Compound	Symmetry	Case	Theory	Remark	Result
monoclinic Nd(IO3)3	P2_1/c, No. 14	oxygen vacancy defect (Vac(O)), reduced coordinates (0.33, 0.59, 0.88), position 4e	HSE06 hybrid DFT	4f levels left out	(0/2+) charge transition level above the VBM 1.72 eV; (0/2+) charge transition level below the CBM 3.19 eV
orthorhombic YScO3	Ibca, No. 73	scandium self-interstitial (Sc(i))	DD-RSH-CAM	further charges may be stable	(2-/-) charge transition level above the VBM 6.14 eV; (2-/-) charge transition level below the CBM 0.81 eV; (3-/2-) charge transition level above the VBM 6.47 eV; (3-/2-) charge transition level below the CBM 0.47 eV
monoclinic AuAsO4	C2/c, No. 15	sulfur-for-oxygen substitution (S(O)), at (0.02, 0.23, 0.07), Wyckoff 8f	HSE06 hybrid DFT	-	(0/+) charge transition level above the VBM 0.60 eV; (0/+) charge transition level below the CBM 3.11 eV
Zn3Mo2O9	P21/m	Cl on O's site, site 2e at 0.58 0.25 0.16	r2SCAN with HSE06 band edges	further charges may be stable	(0/+) charge transition level above the VBM 3.12 eV; (0/+) charge transition level below the CBM 1.38 eV
HfZrO4	Pc	Mg on Hf's site next to Sc on Hf's site, an ordered alloy	PBE0	the host may rearrange around Mg_Hf–Sc_Hf(+2); the host may rearrange around Mg_Hf–Sc_Hf(+1)	(+/2+) charge transition level above the VBM 0.89 eV
tetragonal Ag2ZnSiTe4	I-4, No. 82	tellurium vacancy defect (Vac(Te))	DD-RSH-CAM	-	(0/2+) charge transition level above the VBM 0.13 eV; (0/2+) charge transition level below the CBM 1.68 eV; (2-/0) charge transition level above the VBM 1.29 eV; (2-/0) charge transition level below the CBM 0.52 eV
beta-NaGaO2	-	silicon-for-gallium substitution (Si(Ga))	r2SCAN with HSE06 band edges	-	(0/+) charge transition level above the VBM 4.53 eV; (0/+) charge transition level below the CBM 0.13 eV
wurtzite AlN	P63mc	Be on Al's site next to Ca on Al's site	r2SCAN meta-GGA	the host may rearrange around Be_Al–Ca_Al(+1)	(0/+) charge transition level above the VBM -0.06 eV